We ran LAK ΔSCF on r2SCAN geometries on a Ga atom (neighbours O at 1.83, 1.83, 1.86 and 1.88 Å; nearest metal Ga at 2.97 Å; 3.51 Å from the defect) at interstitial H (charge +1; as a hydroxyl; nearest metals In at 2.6 Å, Zn at 2.6 Å, Ga at 2.7 Å, In at 2.8 Å and Zn at 2.8 Å) in a-InGaZnO4 at a low density of 5.24 g/cm³ (remark: not checked against measurements; a learned potential made the glass; without the cell's charged background, about 0.2 eV higher per unit of positive charge) and found that its core-level Ga 2p binding-energy shift (relative to its element's mean in the defect-free film) is 0.15 eV.